At the r²SCAN+U shifted to the HSE06 gap level, MoFr₃F₆ (#225) shows an onset of direct absorption at 10 per μm of 7.83 eV, a direct absorption at 589 nm of 0.00 per μm and an efficiency of an ideal solar cell 0.5 μm thick by direct absorption of 0.0 %.
At the r²SCAN shifted to the HSE06 gap level, CrRbCs₂H₆ (#225) shows an onset of direct absorption at 10 per μm of 5.71 eV, a direct absorption at 589 nm of 0.00 per μm and an efficiency of an ideal solar cell 0.5 μm thick by direct absorption of 0.0 %.
According to r²SCAN+U shifted to the HSE06 gap, Mn₃CaK₄F₁₂ (#229) has an onset of direct absorption at 10 per μm of 7.62 eV, a direct absorption at 589 nm of 0.00 per μm and an efficiency of an ideal solar cell 0.5 μm thick by direct absorption of 0.0 %.
At the r²SCAN shifted to the HSE06 gap level, ordered Cd₀.₇₅Zn₀.₂₅F₂ (#221) shows an onset of direct absorption at 10 per μm of 6.51 eV, a direct absorption at 589 nm of 0.00 per μm and an efficiency of an ideal solar cell 0.5 μm thick by direct absorption of 0.0 %.
According to r²SCAN+U shifted to the HSE06 gap, TiNi₄GeO₈ (#216) has an onset of direct absorption at 10 per μm of 4.80 eV, a direct absorption at 589 nm of 0.00 per μm and an efficiency of an ideal solar cell 0.5 μm thick by direct absorption of 0.0 %.
At the r²SCAN+rVV10 shifted to the HSE06 gap level, NH₄Br phase IV shows an onset of direct absorption at 10 per μm of 6.32 eV, a direct absorption at 589 nm of 0.00 per μm and an efficiency of an ideal solar cell 0.5 μm thick by direct absorption of 0.0 %.
According to r²SCAN+U shifted to the HSE06 gap, V₂SiO₄ (#227) has an onset of direct absorption at 10 per μm of 3.70 eV, a direct absorption at 589 nm of 0.00 per μm and an efficiency of an ideal solar cell 0.5 μm thick by direct absorption of 3.2 %.
According to r²SCAN shifted to the HSE06 gap, Rb4CaNp3O12 (Im-3m) has an onset of direct absorption at 10 per μm of 4.38 eV, a direct absorption at 589 nm of 0.00 per μm and an efficiency of an ideal solar cell 0.5 μm thick by direct absorption of 0.0 %.
At the r²SCAN+U+rVV10 shifted to the HSE06 gap level, CrRbCs₂Cl₆ (#225) shows an onset of direct absorption at 10 per μm of 4.92 eV, a direct absorption at 589 nm of 0.00 per μm and an efficiency of an ideal solar cell 0.5 μm thick by direct absorption of 0.0 %.
According to r²SCAN shifted to the HSE06 gap with spin–orbit coupling, SrK₆I₈ (#225) has an onset of direct absorption at 10 per μm of 5.56 eV, a direct absorption at 589 nm of 0.00 per μm and an efficiency of an ideal solar cell 0.5 μm thick by direct absorption of 0.0 %.
According to r²SCAN shifted to the HSE06 gap, TmBa₂SbO₆ (#225) has an onset of direct absorption at 10 per μm of 6.74 eV, a direct absorption at 589 nm of 0.00 per μm and an efficiency of an ideal solar cell 0.5 μm thick by direct absorption of 0.0 %.
According to r²SCAN shifted to the HSE06 gap, double perovskite SmBa₂SbO₆ has an onset of direct absorption at 10 per μm of 6.69 eV, a direct absorption at 589 nm of 0.00 per μm and an efficiency of an ideal solar cell 0.5 μm thick by direct absorption of 0.0 %.
According to r²SCAN+rVV10 shifted to the HSE06 gap, YKFr₂Br₆ (#225) has an onset of direct absorption at 10 per μm of 5.70 eV, a direct absorption at 589 nm of 0.00 per μm and an efficiency of an ideal solar cell 0.5 μm thick by direct absorption of 0.0 %.
According to r²SCAN+U+rVV10 shifted to the HSE06 gap, FeRbCs₂Cl₆ (#225) has an onset of direct absorption at 10 per μm of 3.75 eV, a direct absorption at 589 nm of 0.00 per μm and an efficiency of an ideal solar cell 0.5 μm thick by direct absorption of 1.1 %.
According to r²SCAN shifted to the HSE06 gap, AlHgLi₂F₈ (#65) has an onset of direct absorption at 10 per μm of 1.91 eV and an efficiency of an ideal solar cell 0.5 μm thick by direct absorption of 24.3 %.
At the r²SCAN+rVV10 shifted to the HSE06 gap level, PdAgRbCl₆ (#149) shows an onset of direct absorption at 10 per μm of 1.84 eV and an efficiency of an ideal solar cell 0.5 μm thick by direct absorption of 14.8 %.
At the r²SCAN shifted to the HSE06 gap with spin–orbit coupling level, CsCl-type RbI (#221) shows an onset of direct absorption at 10 per μm of 5.34 eV, a direct absorption at 589 nm of 0.00 per μm and an efficiency of an ideal solar cell 0.5 μm thick by direct absorption of 0.0 %.
At the r²SCAN shifted to the HSE06 gap level, CrCaNaH₆ (#216) shows an onset of direct absorption at 10 per μm of 5.21 eV, a direct absorption at 589 nm of 0.00 per μm and an efficiency of an ideal solar cell 0.5 μm thick by direct absorption of 0.0 %.
At the r²SCAN shifted to the HSE06 gap level, ZrPdF₆ (#225) shows an onset of direct absorption at 10 per μm of 4.58 eV, a direct absorption at 589 nm of 0.00 per μm and an efficiency of an ideal solar cell 0.5 μm thick by direct absorption of 0.0 %.
According to r²SCAN shifted to the HSE06 gap, PtLi₅O₄ (#2) has an onset of direct absorption at 10 per μm of 1.69 eV and an efficiency of an ideal solar cell 0.5 μm thick by direct absorption of 28.8 %.
According to r²SCAN shifted to the HSE06 gap, RhBaRbH₆ (#216) has an onset of direct absorption at 10 per μm of 4.81 eV, a direct absorption at 589 nm of 0.00 per μm and an efficiency of an ideal solar cell 0.5 μm thick by direct absorption of 0.0 %.
According to r²SCAN shifted to the HSE06 gap, pyrochlore-type Zr₂Am₂O₇ has an onset of direct absorption at 10 per μm of 3.23 eV, a direct absorption at 589 nm of 0.00 per μm and an efficiency of an ideal solar cell 0.5 μm thick by direct absorption of 3.3 %.
At the r²SCAN+rVV10 shifted to the HSE06 gap level, Cu(O2)F3 (P2/m) shows an onset of direct absorption at 10 per μm of 0.90 eV and an efficiency of an ideal solar cell 0.5 μm thick by direct absorption of 18.2 %.
According to r²SCAN+U shifted to the HSE06 gap, Fe₅LiO₈ (#212) has an onset of direct absorption at 10 per μm of 3.77 eV, a direct absorption at 589 nm of 0.00 per μm and an efficiency of an ideal solar cell 0.5 μm thick by direct absorption of 1.2 %.